Simulation summary

formula, system, theory, remark, result
carbon outdiffusion at the ruthenium (0001) surface, "1.7 C atoms/nm², from its most stable site up to 2.15 Å deep to that on the surface", BEEF-vdW on rescaled rev-vdW-DF2 geometries, -, overall activation energy (no ZPE) 0.40 eV
α-cristobalite SiO2(101) with 4.9 single silanols per nm², "etch step (*O)3Si(NH2) + HF(g) + H2O(g) → (*O)2SiF(NH2) + *OH + H2O(g) (HF breaking the Si-O back bond, with H2O as the proton's relay), 1.63 nm² cell", HSE06-D3(BJ)//r2SCAN+rVV10 with a CCSD(T) cluster correction, r2SCAN+rVV10 missed its lab check on barriers; a better way to the gas may need less, "overall activation energy (maximum energy rise from any state to any later state, desorption included) 1.51 eV"